Simulation summary

1. Si$_{3}$GeSn$_{2}$ (Imm2), neutral Si self-interstitial, pure-element reservoirs, 30-atom supercell: r²SCAN+rVV10 (remark: doubtful: it includes the strain energy of another functional's geometry) formation energy 2.41 eV
2. Na2PS3 (C2/m), neutral Na vacancy (site 2 of 2), 36-atom cell, from the pure elements: PBE+D3 (remark: doubtful: it includes the strain energy of another functional's geometry) formation energy 3.29 eV
3. η2-CuAl (C2/m), neutral Cu vacancy defect (site 2 of 3), Cu-rich case, periodic cell with 30 atoms: GGA-PBEsol (remark: doubtful: it includes the strain energy of another functional's geometry) formation energy 1.09 eV
4. PbSi$_{5}$C$_{6}$ (P3m1), neutral Si on the C site (site 1 of 6), pure-element reservoirs, 36-atom supercell: revPBE (remark: doubtful: it includes the strain energy of another functional's geometry) formation energy 3.48 eV
5. SnPb$_{3}$S$_{4}$ (P4/mmm), neutral S on the Sn site, pure-element reservoirs, 32-atom supercell: MACE-MPA-0 (machine-learned potential) formation energy 2.54 eV
6. C15 CaAl2 (Fd-3m), neutral Al vacancy, 24-atom cell, Ca-rich: r²SCAN formation energy 0.94 eV
7. K2Se3 (Cc), neutral Se interstitial, 30-atom cell, K-rich: SCAN (remark: doubtful: it includes the strain energy of another functional's geometry) formation energy 2.24 eV
8. wurtzite SiGe (P63mc), neutral Ge-on-Si antisite, 36-atom cell, Ge-rich: PET-MAD-S 1.6 (machine-learned potential) formation energy 0.02 eV
9. ordered In$_{0.75}$Al$_{0.25}$N (Pm), neutral interstitial Ar, pure-element reservoirs, 32-atom supercell: GGA-PBEsol formation energy 5.62 eV
10. InGaZnO$_{4}$ (IGZO) (R3m), neutral O vacancy defect (next to 3 In and 1 Zn), pure-element reservoirs, 28-atom supercell: GGA-PBEsol formation energy 4.19 eV
11. MoVS2Te2 (P3m1), neutral V vacancy, 24-atom cell, from the pure elements: r²SCAN+D3(BJ) (remark: doubtful: it includes the strain energy of another functional's geometry) formation energy 3.19 eV
12. MnTi$_{2}$Ca$_{2}$O$_{8}$ (C2/m), neutral interstitial H, pure-element reservoirs, 26-atom supercell: GGA-PBEsol formation energy 0.42 eV